An O atom (bonded to 3 In and 1 Zn; to 2 In and 1 Zn without the defect; 3.91 Å from the defect) at an O vacancy (charge 0; the missing O was bonded to 3 In and 1 Ga; nearest metals In at 1.5 Å, Ga at 1.8 Å, In at 2.6 Å, In at 2.7 Å and Ga at 3.2 Å) in low-density amorphous structure of InGaZnO4 at 5.53 grams per cubic centimetre was studied in DFT-r2SCAN (remark: not checked against measurements; a learned potential made the glass; includes a lasting rearrangement of the glass; with the core hole its sign may differ), where its initial-state contribution to the O 1s binding energy shift from the average over O atoms in the defect-free film equals -0.39 eV and its O 1s BE shift (initial state only, same atom, defective minus pristine) equals -0.14 eV.